We ran HSE06 on the (Hᵢ–V_{Al}) defect complex in wurtzite AlN (space group P6₃mc) (charge 0, spin 1, about Cs symmetry, nucleus: Al with 4 N at 1.87 to 1.89 Å, 1.87 Å from the atom with the most spin, mean of 2 alike, the higher in isotropic coupling's size of 2 such) (remark: the isotropic part lacks core polarization) and found that its ²⁷Al Fermi contact coupling A_iso is -13.9 MHz and its ²⁷Al dipolar hyperfine coupling b (A∥ = a_iso + 2b) is 0.62 MHz.
We ran HSE06 on the point defect V_{O} in θ-Al₂O₃ (space group C2/m) (charge +1, spin 1/2, on the O site with 3 Al at a mean 1.83 Å, about Cs symmetry, nucleus: Al with 5 O at 1.84 to 1.97 Å, 3.43 Å from the atom with the most spin, mean of 2 alike) (remark: this charge is never the stable one; the isotropic part lacks core polarization) and found that its ²⁷Al Fermi contact coupling A_iso is 42.5 MHz and its ²⁷Al dipolar hyperfine coupling b (A∥ = a_iso + 2b) is 5.89 MHz.